Task: estimate the HSE06 ΔSCF on r2SCAN geometries result for the O atom (of those within 4 Å) whose 1s level changes most at an O vacancy (charge 0) in low-density amorphous InGaZnO₄ (5.53 g/cm³) (remark: not checked against measurements; a learned potential made the glass; some sites may ionize in a larger cell; some sites include a lasting rearrangement of the glass).
Answer: site-averaged oxygen 1s core-electron binding energy shift (ΔCEBE) for the 4 sites bonded to 1 indium and 2 gallium atoms, relative to the oxygen mean in the defect-free film 0.23 eV and mean O 1s binding energy of the 7 sites bound to 1 In, 1 Ga and 1 Zn minus that of all O atoms in the defect-free film -0.19 eV